Calculated properties

WNbO4F2 [P4/mmm, No. 123]
functional: r2SCAN meta-GGA
633 nm reflectivity contrast between light polarizations: 4 points

PbLuMn2Te8 [P4mm], wavelength: 633, thickness: 10
functional: r2SCAN+rVV10
633 nm reflectivity contrast between light polarizations: 26 points
redness minus yellowness (a* − b*): 32

Ca4InO5 (calcium indium oxide) [I4/m, No. 87]
functional: r2SCAN meta-GGA
633 nm reflectivity contrast between light polarizations: 9 points
average interband ε2 from 800 to 2500 nm: 0.0
volume-normalized absorption cross-section of a small spherical particle in water, averaged over λ = 700–1350 nm: 15.1 μm² per μm³
volume-normalized absorption cross-section of a small spherical particle in water, averaged over λ = 400–700 nm: 1.1 μm² per μm³

GaCu32Li16Ge3Si12 [Fmmm, No. 69]
functional: r2SCAN meta-GGA
633 nm reflectivity contrast between light polarizations: 1 points
redness minus yellowness (a* − b*): 60

Ca4NdO5 [I4/m]
functional: r2SCAN meta-GGA
633 nm reflectivity contrast between light polarizations: 44 points
average interband ε2 from 800 to 2500 nm: 0.8
volume-normalized absorption cross-section of a small spherical particle in water, averaged over λ = 700–1350 nm: 45.6 μm² per μm³
volume-normalized absorption cross-section of a small spherical particle in water, averaged over λ = 400–700 nm: 4.5 μm² per μm³

C17H50Br [P1, No. 1]
functional: r2SCAN meta-GGA
633 nm reflectivity contrast between light polarizations: 53 points

Sc5O6 [C2/m]
functional: r2SCAN meta-GGA
633 nm reflectivity contrast between light polarizations: 16 points
average interband ε2 from 800 to 2500 nm: 8.5
volume-normalized absorption cross-section of a small spherical particle in water, averaged over λ = 700–1350 nm: 8.2 μm² per μm³
volume-normalized absorption cross-section of a small spherical particle in water, averaged over λ = 400–700 nm: 62.5 μm² per μm³

In3W5O15 [P4/mbm]
functional: r2SCAN meta-GGA
633 nm reflectivity contrast between light polarizations: 2 points
average interband ε2 from 800 to 2500 nm: 5.3
volume-normalized absorption cross-section of a small spherical particle in water, averaged over λ = 700–1350 nm: 25.7 μm² per μm³
volume-normalized absorption cross-section of a small spherical particle in water, averaged over λ = 400–700 nm: 10.8 μm² per μm³

LiSc3S4 (lithium scandium sulfide) [R-3m, No. 166]
functional: r2SCAN+rVV10
633 nm reflectivity contrast between light polarizations: 46 points

Sc2YON2 [P3m1, No. 156]
functional: r2SCAN meta-GGA
633 nm reflectivity contrast between light polarizations: 8 points
average interband ε2 from 800 to 2500 nm: 13.3
volume-normalized absorption cross-section of a small spherical particle in water, averaged over λ = 700–1350 nm: 25.7 μm² per μm³
volume-normalized absorption cross-section of a small spherical particle in water, averaged over λ = 400–700 nm: 21.4 μm² per μm³

Sc2HfN3 (scandium hafnium nitride) [P-3m1, No. 164]
functional: r2SCAN meta-GGA
633 nm reflectivity contrast between light polarizations: 4 points
average interband ε2 from 800 to 2500 nm: 5.3
volume-normalized absorption cross-section of a small spherical particle in water, averaged over λ = 700–1350 nm: 22.8 μm² per μm³
volume-normalized absorption cross-section of a small spherical particle in water, averaged over λ = 400–700 nm: 20.1 μm² per μm³

Li3MgCu2Si2 (lithium magnesium copper silicide) [P-4m2, No. 115]
functional: r2SCAN meta-GGA
633 nm reflectivity contrast between light polarizations: 5 points
average interband ε2 from 800 to 2500 nm: 7.4
volume-normalized absorption cross-section of a small spherical particle in water, averaged over λ = 700–1350 nm: 18.5 μm² per μm³
volume-normalized absorption cross-section of a small spherical particle in water, averaged over λ = 400–700 nm: 4.9 μm² per μm³